DFT results

Calculations on a (0001)-oriented trigonal F1 Ga1 H1 N1 surface [P-3m1] with r2SCAN+rVV10 yield an ionisation potential from a semi-local functional of 11.52 eV and a χ (semilocal DFT) of 8.57 eV.
With r²SCAN, we obtain for a (100)-oriented orthorhombic Br1 F2 In1 surface [C222_1] an ionisation potential from a semi-local functional of 8.36 eV and a χ (semilocal DFT) of 6.25 eV.
With r2SCAN+U+rVV10, we obtain for a (010)-oriented triclinic Mo4 Ni3 O15 surface [P-1] an ionisation potential from a semi-local functional of 9.48 eV and a χ (semilocal DFT) of 6.93 eV.
In experiments on O1 Sn1 (P4/nmm), the ionisation energy is 4.65 eV (film, p-type, measured in air, photoelectron spectroscopy in air) and the electron affinity is 3.8 eV (printed film about 4 nm thick, UPS). With r2SCAN+rVV10, we obtain for a (001)-oriented tetragonal O1 Sn1 surface [P4/ncc] an ionisation potential from a semi-local functional of 4.30 eV and a χ (semilocal DFT) of 3.29 eV.